Relaxed structures from a DFT study of Cu on In's site at the In core of the 90° Shockley partial in InP (F-43m)

They can include metastable forms and reference structures, such as a clean host or a free molecule. Learned potentials proposed many of the starting structures, and made any amorphous part.

The defect in the dipole's cell (CuIn287P288, charge -2), relaxed in r2SCAN:
576
Lattice="20.4103 -20.5032 0.021 22.9027 20.5032 -0.0398 0 0 16.707" pbc="T T T"
P 11.418 -10.663 0.023
P 21.139 -7.264 0.002
P 28.303 -7.274 0.001
In 8.953 -6.351 0.017
In 23.55 -6.404 0
In 30.701 -6.443 0.022
P 30.781 -3.87 0.009
P 37.692 -3.934 -0.001
P 8.86 -3.804 0.016
P 23.695 -3.84 -0.005
In 3.969 -2.967 0.006
In 18.926 -2.981 -0.004
In 1.119 0.43 0.002
In 8.203 0.53 0.031
P 36.877 2.937 -0.007
P 22.067 2.99 -0.012
In 17.338 3.895 -0.009
In 24.481 3.865 -0.014
P 17.435 6.441 0.002
P 24.598 6.421 -0.007
P 31.884 6.363 0.039
In 19.818 7.277 -0.006
In 27.016 7.269 0
In 34.308 7.258 -0.006
P 12.639 9.759 -0.016
P 19.84 9.831 0.002
P 27.053 9.829 -0.006
In 15.021 10.603 0.03
In 22.232 10.693 -0.01
In 29.472 10.693 0.008
P 22.184 13.252 -0.015
P 29.442 13.252 -0.014
In 17.385 14.017 -0.004
In 24.588 14.11 -0.021
In 19.637 17.492 -0.031
P 3.539 -0.435 0.063
In 31.865 3.784 0.113
P 15.003 13.162 0.087
In 14.488 0.609 0.202
In 33.182 -3.094 0.287
P 33.931 -0.619 0.902
In 11.98 0.714 1.463
P 36.003 -0.63 1.743
P 11.314 3.147 1.808
P 12.754 -3.711 1.933
In 6.821 3.86 1.949
In 9.118 7.219 1.941
In 12.675 -6.282 2.032
P 30.051 -0.5 2.006
In 25.385 0.445 1.99
In 40.851 0.449 2.039
In 13.688 3.924 2.019
In 23.227 17.515 2.049
P 22.842 20.06 2.046
P 17.625 -17.505 2.089
In 20.044 -16.649 2.093
P 19.917 -14.094 2.092
P 27.105 -14.081 2.061
In 15.033 -13.262 2.098
In 22.333 -13.249 2.087
P 15.037 -10.683 2.094
P 22.29 -10.688 2.087
P 29.45 -10.716 2.07
In 31.85 -9.921 2.076
In 10.217 -9.752 2.117
In 17.468 -9.821 2.094
In 24.696 -9.833 2.084
P 31.843 -7.372 2.091
P 17.518 -7.255 2.099
P 24.722 -7.272 2.086
P 10.233 -7.17 2.103
In 19.946 -6.403 2.092
In 27.123 -6.432 2.084
P 27.227 -3.868 2.076
P 5.229 -3.806 2.105
P 20.099 -3.842 2.096
In 36.513 -3.145 2.102
In 22.522 -2.968 2.079
In 29.622 -3.045 2.094
In 7.654 -2.883 2.13
In 15.275 -2.913 2.059
P 15.887 -0.43 2.111
P 22.946 -0.427 2.056
In 4.801 0.443 2.126
In 18.258 0.429 2.103
P 4.417 2.984 2.065
P 18.494 2.984 2.077
P 25.707 2.993 2.062
In 35.545 3.724 2.08
In 28.16 3.826 2.072
In 20.882 3.851 2.081
P 35.508 6.321 2.069
P 21.001 6.41 2.084
P 28.243 6.394 2.081
P 13.826 6.468 2.062
In 16.217 7.248 2.086
In 30.676 7.246 2.132
In 23.398 7.279 2.084
P 16.241 9.801 2.112
P 23.436 9.84 2.082
P 30.707 9.826 2.096
In 18.625 10.655 2.092
In 25.845 10.703 2.081
P 18.584 13.211 2.094
P 25.814 13.264 2.072
In 20.968 14.085 2.076
In 28.231 14.141 2.076
P 20.838 16.642 2.058
In 34.221 -6.552 2.219
P 7.252 -0.356 2.234
P 33.033 2.885 2.251
P 34.166 -4.008 2.408
In 32.353 0.414 2.65
P 12.301 -0.389 3.837
In 28.83 0.427 4.038
In 37.086 0.426 3.993
In 10.311 3.894 4.008
In 11.647 -2.849 4.087
P 26.446 -0.44 4.129
P 39.563 -0.437 4.056
In 1.142 0.437 4.149
P 14.897 2.984 4.096
P 36.849 2.971 4.15
P 7.883 3.119 4.122
In 39.291 3.84 4.13
P 10.246 6.456 4.097
In 12.635 7.262 4.147
P 24.44 16.652 4.142
In 19.637 17.525 4.134
P 21.236 -17.516 4.18
In 23.65 -16.664 4.171
P 16.278 -14.103 4.18
P 23.516 -14.108 4.177
In 25.925 -13.271 4.15
In 18.704 -13.248 4.178
P 11.422 -10.675 4.196
P 18.679 -10.687 4.177
P 25.857 -10.71 4.172
In 28.261 -9.897 4.155
In 13.837 -9.759 4.173
In 21.097 -9.835 4.174
P 21.141 -7.274 4.174
P 28.248 -7.344 4.173
P 13.861 -7.178 4.153
In 30.659 -6.606 4.184
In 16.313 -6.357 4.183
In 23.548 -6.407 4.17
In 9.034 -6.218 4.192
P 30.641 -4.076 4.166
P 37.702 -3.907 4.204
P 16.432 -3.797 4.188
P 23.687 -3.848 4.166
P 9.068 -3.618 4.195
In 3.944 -2.979 4.182
In 18.896 -2.96 4.177
In 26.091 -2.989 4.161
P 3.543 -0.441 4.169
P 19.357 -0.429 4.23
In 14.695 0.418 4.187
In 21.784 0.437 4.175
P 29.356 2.948 4.183
P 22.082 2.989 4.163
In 17.282 3.826 4.154
In 24.497 3.857 4.154
P 17.4 6.388 4.174
P 24.615 6.42 4.164
P 31.88 6.354 4.244
In 19.79 7.244 4.17
In 34.311 7.243 4.164
In 27.032 7.284 4.166
P 12.634 9.814 4.169
P 19.825 9.803 4.175
P 27.081 9.853 4.165
In 15.038 10.599 4.206
In 22.217 10.676 4.17
In 29.502 10.742 4.175
P 22.175 13.235 4.163
P 29.512 13.321 4.159
In 17.389 14.037 4.187
In 24.577 14.098 4.157
In 31.849 3.775 4.333
P 15.024 13.145 4.263
In 8.355 0.608 4.374
In 32.927 -3.132 4.487
P 32.254 -0.639 5.127
In 10.84 0.6 5.654
P 30.175 -0.634 5.949
P 36.121 -0.503 6.138
In 40.822 0.434 6.147
In 29.583 -3.131 6.238
In 25.357 0.459 6.246
P 18.473 2.98 6.249
P 11.415 3.05 6.154
In 13.807 3.845 6.213
In 20.876 3.838 6.247
In 6.775 3.881 6.239
In 28.126 3.857 6.245
P 13.825 6.408 6.231
In 9.078 7.251 6.196
P 25.804 13.246 6.244
In 20.969 14.093 6.248
In 28.219 14.115 6.24
P 20.834 16.653 6.226
In 23.224 17.526 6.227
P 22.85 20.076 6.192
P 17.602 -17.516 6.262
In 20.027 -16.662 6.265
P 19.906 -14.104 6.27
P 27.083 -14.069 6.27
In 22.323 -13.257 6.264
In 15.075 -13.218 6.269
P 15.054 -10.652 6.258
P 22.28 -10.695 6.267
P 29.448 -10.695 6.257
In 31.85 -9.895 6.282
In 10.219 -9.755 6.282
In 17.484 -9.812 6.264
In 24.684 -9.84 6.254
P 17.531 -7.253 6.257
P 24.707 -7.281 6.262
P 31.842 -7.347 6.298
P 10.232 -7.171 6.278
In 27.112 -6.461 6.262
In 19.956 -6.403 6.261
In 12.673 -6.284 6.265
P 27.191 -3.902 6.261
P 5.204 -3.838 6.263
P 20.105 -3.847 6.254
P 12.741 -3.704 6.269
In 36.504 -3.053 6.276
In 22.528 -2.977 6.257
In 7.619 -2.906 6.262
In 15.246 -2.901 6.298
P 6.994 -0.425 6.315
P 22.953 -0.437 6.261
In 4.627 0.43 6.296
In 18.109 0.435 6.304
P 4.388 2.986 6.256
P 25.688 3.005 6.254
In 35.638 3.846 6.279
P 20.996 6.4 6.256
P 28.233 6.417 6.263
P 35.557 6.407 6.255
In 16.215 7.233 6.266
In 23.396 7.266 6.251
In 30.663 7.273 6.307
P 16.236 9.788 6.294
P 23.433 9.827 6.255
P 30.702 9.845 6.271
In 18.626 10.641 6.264
In 25.843 10.686 6.252
P 18.591 13.196 6.266
In 34.232 -6.541 6.366
P 15.651 -0.368 6.41
P 33.218 2.94 6.432
P 34.189 -3.992 6.485
In 33.842 0.462 6.823
P 10.575 -0.425 8.035
In 29.127 0.434 8.191
In 37.36 0.403 8.171
In 25.906 -13.211 8.345
P 25.873 -10.657 8.349
In 28.283 -9.836 8.344
P 13.894 -7.222 8.33
In 16.336 -6.388 8.35
P 16.483 -3.837 8.345
P 23.695 -3.84 8.348
In 18.927 -2.981 8.35
In 26.102 -2.965 8.342
In 11.273 -2.885 8.265
P 39.745 -0.453 8.281
P 19.36 -0.448 8.342
P 26.643 -0.434 8.26
In 21.762 0.442 8.328
P 36.878 2.937 8.347
P 7.929 2.987 8.323
P 22.066 2.991 8.342
P 29.39 2.977 8.311
P 14.992 3.107 8.332
In 10.297 3.888 8.271
In 17.363 3.896 8.347
In 24.481 3.865 8.34
In 39.296 3.854 8.325
P 10.247 6.439 8.299
P 24.598 6.421 8.347
In 12.65 7.232 8.323
In 19.822 7.277 8.348
In 34.308 7.259 8.347
P 12.643 9.782 8.338
P 27.054 9.83 8.348
In 22.232 10.693 8.344
P 22.183 13.252 8.338
P 29.442 13.254 8.339
In 17.387 14.019 8.349
In 24.588 14.109 8.333
P 24.456 16.665 8.315
In 19.638 17.493 8.322
P 21.221 -17.519 8.357
In 23.627 -16.661 8.362
P 16.282 -14.09 8.362
P 23.514 -14.1 8.356
In 18.708 -13.238 8.361
P 11.418 -10.662 8.376
P 18.677 -10.676 8.358
In 13.845 -9.79 8.353
In 21.097 -9.826 8.356
P 21.138 -7.264 8.356
P 28.302 -7.274 8.354
In 8.954 -6.352 8.37
In 23.55 -6.404 8.353
In 30.701 -6.444 8.375
P 30.78 -3.871 8.362
P 37.692 -3.933 8.353
P 8.853 -3.802 8.369
In 3.968 -2.969 8.36
P 3.533 -0.435 8.421
In 1.112 0.429 8.357
In 8.183 0.416 8.392
P 17.435 6.442 8.356
P 31.884 6.364 8.393
In 27.016 7.269 8.353
P 19.839 9.831 8.356
In 15.034 10.613 8.384
In 29.473 10.693 8.361
P 15.003 13.168 8.44
In 14.53 0.595 8.547
In 31.865 3.784 8.466
In 33.182 -3.094 8.641
P 33.931 -0.62 9.255
In 12.044 0.617 9.83
P 36.003 -0.63 10.097
P 12.751 -3.705 10.292
In 25.385 0.445 10.344
P 17.626 -17.505 10.443
P 19.917 -14.094 10.447
P 27.083 -14.062 10.421
In 22.332 -13.247 10.448
P 15.037 -10.683 10.447
P 22.289 -10.687 10.442
P 29.446 -10.69 10.431
In 31.856 -9.917 10.445
In 17.468 -9.821 10.448
In 24.694 -9.832 10.445
P 31.842 -7.37 10.446
P 24.721 -7.271 10.44
In 19.946 -6.403 10.446
In 27.124 -6.433 10.44
In 12.674 -6.279 10.386
P 27.227 -3.869 10.429
P 20.099 -3.842 10.449
In 22.523 -2.968 10.432
In 29.622 -3.045 10.447
In 15.278 -2.917 10.414
P 30.051 -0.5 10.359
P 22.946 -0.426 10.41
In 40.85 0.449 10.394
P 4.397 2.98 10.425
P 11.407 3.05 10.381
P 18.495 2.986 10.441
P 25.707 2.993 10.415
In 35.545 3.724 10.433
In 28.16 3.826 10.426
In 6.774 3.891 10.404
In 13.773 3.932 10.403
In 20.885 3.852 10.437
P 35.508 6.321 10.422
P 21.001 6.41 10.439
P 28.243 6.395 10.435
P 13.83 6.472 10.437
In 9.075 7.261 10.399
In 16.231 7.251 10.448
In 23.398 7.28 10.438
P 23.436 9.84 10.436
In 18.627 10.655 10.447
In 25.845 10.703 10.435
P 18.584 13.211 10.448
P 25.813 13.263 10.426
In 20.968 14.085 10.43
In 28.231 14.138 10.431
P 20.838 16.642 10.412
In 23.227 17.515 10.404
P 22.841 20.06 10.402
In 20.045 -16.649 10.451
In 15.034 -13.262 10.452
In 10.217 -9.751 10.47
P 17.518 -7.255 10.453
P 10.232 -7.167 10.458
P 5.225 -3.809 10.461
In 36.512 -3.145 10.456
In 7.65 -2.895 10.497
P 15.902 -0.435 10.468
In 4.793 0.437 10.488
In 18.271 0.429 10.46
In 30.676 7.246 10.486
P 16.24 9.803 10.469
P 30.707 9.827 10.45
In 34.221 -6.551 10.576
P 7.244 -0.364 10.615
P 33.033 2.885 10.604
P 34.165 -4.007 10.762
In 32.352 0.414 11.004
P 12.304 -0.39 12.225
In 37.086 0.427 12.346
P 39.563 -0.437 12.41
In 28.83 0.427 12.392
P 21.238 -17.515 12.537
P 16.278 -14.103 12.534
P 23.517 -14.109 12.534
In 25.927 -13.27 12.546
In 18.704 -13.247 12.534
P 11.422 -10.674 12.549
P 18.679 -10.686 12.531
P 25.858 -10.71 12.529
In 28.261 -9.896 12.536
In 13.837 -9.758 12.526
In 21.098 -9.834 12.531
P 21.141 -7.273 12.528
P 28.248 -7.344 12.529
P 13.861 -7.177 12.506
In 30.659 -6.605 12.542
In 16.313 -6.357 12.537
In 23.548 -6.408 12.526
P 30.641 -4.075 12.519
P 16.432 -3.797 12.544
P 23.687 -3.848 12.52
In 3.945 -2.979 12.542
In 18.897 -2.96 12.531
In 26.091 -2.99 12.515
In 11.643 -2.85 12.454
P 3.543 -0.441 12.532
P 26.446 -0.44 12.483
In 1.143 0.438 12.507
In 14.706 0.411 12.545
In 21.785 0.437 12.53
P 29.356 2.948 12.537
P 14.894 2.979 12.489
P 22.083 2.989 12.518
P 36.849 2.971 12.503
P 7.881 3.112 12.51
In 17.278 3.825 12.523
In 39.292 3.84 12.484
In 24.498 3.857 12.507
P 17.398 6.387 12.537
P 24.615 6.42 12.518
P 10.245 6.471 12.49
In 19.788 7.243 12.527
In 34.311 7.243 12.518
In 12.639 7.265 12.539
In 27.032 7.285 12.52
P 12.635 9.816 12.531
P 19.825 9.802 12.531
P 27.081 9.854 12.518
In 22.217 10.676 12.524
In 29.503 10.743 12.529
P 22.175 13.235 12.517
P 29.512 13.322 12.514
In 17.389 14.037 12.543
In 24.577 14.098 12.512
P 24.441 16.652 12.496
In 19.637 17.525 12.488
In 23.653 -16.665 12.551
In 9.034 -6.216 12.55
P 37.703 -3.907 12.558
P 9.068 -3.616 12.558
P 19.358 -0.43 12.589
In 10.297 3.916 12.552
P 31.88 6.355 12.597
In 15.039 10.6 12.568
P 15.024 13.146 12.618
In 8.404 0.6 12.744
In 31.849 3.775 12.686
In 32.927 -3.132 12.842
P 32.253 -0.638 13.481
In 10.89 0.698 14.05
P 30.175 -0.634 14.302
P 36.121 -0.503 14.491
In 40.823 0.434 14.501
P 22.85 20.075 14.548
P 17.602 -17.516 14.615
In 20.027 -16.663 14.621
P 19.907 -14.104 14.624
P 27.105 -14.086 14.632
In 22.326 -13.259 14.625
In 15.075 -13.218 14.622
P 15.054 -10.653 14.61
P 22.281 -10.696 14.621
P 29.451 -10.712 14.62
In 10.219 -9.755 14.635
In 17.483 -9.811 14.618
In 24.687 -9.842 14.616
P 17.531 -7.253 14.611
P 24.708 -7.282 14.616
P 10.233 -7.172 14.633
In 27.112 -6.461 14.619
In 19.956 -6.403 14.615
In 12.673 -6.282 14.619
P 27.191 -3.901 14.614
P 5.211 -3.833 14.619
P 20.105 -3.847 14.608
P 12.742 -3.705 14.628
In 29.583 -3.131 14.592
In 36.505 -3.053 14.63
In 22.528 -2.977 14.611
In 7.624 -2.884 14.631
P 22.953 -0.437 14.616
In 25.357 0.459 14.6
P 4.413 2.989 14.618
P 18.474 2.979 14.609
P 25.688 3.005 14.607
In 13.697 3.816 14.587
In 20.875 3.837 14.601
In 35.638 3.846 14.633
In 28.126 3.857 14.598
P 13.816 6.391 14.603
P 20.997 6.4 14.611
P 28.233 6.417 14.616
P 35.557 6.407 14.608
In 16.194 7.224 14.627
In 23.396 7.266 14.604
P 23.433 9.828 14.609
P 30.703 9.845 14.624
In 18.622 10.638 14.619
In 25.843 10.688 14.606
P 18.591 13.194 14.62
P 25.806 13.247 14.597
In 20.968 14.092 14.602
In 28.221 14.12 14.596
P 20.834 16.653 14.579
In 23.224 17.526 14.581
In 31.846 -9.896 14.651
P 31.843 -7.346 14.653
In 34.232 -6.541 14.722
In 15.246 -2.895 14.654
P 7.014 -0.408 14.682
In 4.647 0.437 14.651
In 18.102 0.435 14.662
P 11.298 3.119 14.72
In 6.831 3.852 14.689
In 9.119 7.219 14.662
In 30.663 7.273 14.661
P 16.235 9.783 14.651
P 34.19 -3.992 14.839
P 15.645 -0.363 14.776
P 33.218 2.941 14.785
In 33.842 0.462 15.176
P 10.569 -0.427 16.385
In 29.127 0.434 16.545
In 37.36 0.404 16.524
In 11.275 -2.864 16.622
P 39.745 -0.453 16.634
P 26.643 -0.434 16.614
Cu 10.288 3.913 16.62
P 21.223 -17.52 16.71
In 23.634 -16.668 16.714
P 16.282 -14.09 16.715
P 23.521 -14.104 16.71
In 18.708 -13.239 16.714
In 25.924 -13.226 16.699
P 18.677 -10.677 16.711
P 25.879 -10.665 16.703
In 13.845 -9.791 16.706
In 21.097 -9.827 16.709
In 28.29 -9.839 16.7
P 13.894 -7.224 16.683
In 16.335 -6.386 16.704
P 16.483 -3.836 16.699
In 26.102 -2.965 16.696
P 19.357 -0.448 16.697
In 21.758 0.441 16.682
P 29.391 2.977 16.665
P 8.166 3.078 16.678
P 14.975 3.114 16.678
In 39.295 3.854 16.678
P 10.256 6.194 16.653
In 12.556 7.191 16.673
P 24.457 16.665 16.669
